[DFT-r2SCAN] Mn2FeRu (I4/mmm): crystallographic density D_x = 8.50 g/cc, decomposition energy (negative if stable) = 76 meV atom⁻¹, cohesive energy per atom = 4.38 eV atom⁻¹, Fermi-level density of states = 0.81 per eV per atom
[r²SCANh] LiCaCuS2 (P3m1): calculated minimum direct band gap = 2.92 eV, crystallographic density D_x = 3.30 g/cc, decomposition energy (negative if stable) = -2 meV atom⁻¹
[DFT-PBEsol] Mg2Ta3Be12C10 (P4/mmm): crystallographic density D_x = 6.07 g/cc, decomposition energy (negative if stable) = 74 meV atom⁻¹, Fermi-level density of states = 0.10 per eV per atom
[DFT-r2SCAN] VO2 (vanadium dioxide) (I-4m2): ΔE_f = -2.44 eV atom⁻¹; vs observed: VO2 (P21/c): formation enthalpy = -172 kcal/mol (298 K)
[DFT-r2SCAN] CoZnB (C2/m): maximum local magnetic moment = 0.96 μ_B, μ_0M_s = 0.00 T, magnitude of the spin polarization at the Fermi level = 0.00 %, energy of the lowest non-ferromagnetic order relative to the ferromagnetic state = -11 meV per magnetic atom
[HSE06+D3] RuNbO5 (P-1): volume = 11.2 Å3/atom
[DFT-r2SCAN] Cs3Ca7Cl2F15 (Cmmm): bulk elastic modulus = 52 GPa
[r²SCAN+rVV10] K2Na6Bi2O4Te3 (P-1): volume = 25.4 Å3/atom
[DFT-r2SCAN] Re2Tc5Os2Ge (Amm2): ΔE_f = -0.04 eV atom⁻¹
[r²SCAN+U] Cu2SiO4 (I4_1/amd): volume = 10.2 Å3/atom
[DFT-r2SCAN] Mg2IrO4 (Pna2_1): crystallographic density D_x = 6.68 g/cc, decomposition energy (negative if stable) = 66 meV atom⁻¹, cohesive energy per atom = 5.17 eV atom⁻¹
[r²SCAN+rVV10] CdSe (I432): crystallographic density D_x = 3.60 g/cc, decomposition energy (negative if stable) = 249 meV atom⁻¹, cohesive energy per atom = 2.49 eV atom⁻¹; vs observed: CdSe (P63mc): density = 5.74 g/cm³ (300 K), cohesive energy = 484 kJ/mol (heats of formation)
[DFT-r2SCAN] Cu2HfO5 (P1): calculated bandgap energy = 0.48 eV
[DFT-r2SCAN] Co2Rh (I4/mmm): net magnetic moment μ = 1.69 Bohr magnetons per atom
[r²SCAN+U] Mg3MnV2O6 (P2/m): net magnetic moment μ = 0.00 Bohr magnetons per atom
[DFT-r2SCAN] SrCo4Al2Ge2 (P4/mmm): maximum local magnetic moment = 0.83 μ_B, μ_0M_s = 0.00 T, magnitude of the spin polarization at the Fermi level = 0.00 %, energy of the lowest non-ferromagnetic order relative to the ferromagnetic state = -9.6 meV per magnetic atom
[r²SCAN+rVV10] TiTa3S6 (P6322) (remark: the magnetic order is undecided): maximum local magnetic moment = 0.79 μ_B, μ_0M_s = 0.07 T, magnitude of the spin polarization at the Fermi level = 82 %, energy of the lowest non-ferromagnetic order relative to the ferromagnetic state = 0.0 meV per magnetic atom
[r²SCAN+rVV10] Mn2HSBr (I4mm): net magnetic moment μ = 0.00 Bohr magnetons per atom
[r²SCAN+U] MnFe3F10 (C2/m): shear modulus = 34 GPa, Young's modulus = 88 GPa
[DFT-r2SCAN] YNiZn4 (P-6m2): ΔE_f = -0.35 eV atom⁻¹
[DFT-HSE06] gamma-germanium nitride (Fd-3m): calculated minimum direct band gap = 3.49 eV, calculated band gap with SOC = 3.42 eV
[DFT-r2SCAN] CoNiAl3 (P-4c2): ΔE_f = -0.33 eV atom⁻¹
[r²SCAN+DMFT at 600 K with a fixed double counting, paramagnetic] Co6NiGe (Fm-3m), double counting: fixed, bands: r2scan, kelvin: 600: DMFT-calculated electronic gap of the paramagnet = 0.0 eV
[r²SCAN+rVV10] Na2MgF4 (I4/mmm): crystallographic density D_x = 2.84 g/cc, decomposition energy (negative if stable) = 65 meV atom⁻¹, cohesive energy per atom = 4.41 eV atom⁻¹